Simulation summary

At the r2SCAN level, Mg5Y (Cmmm) shows a longest distance from Mg to its first shell of neighbours of 3.366 Å.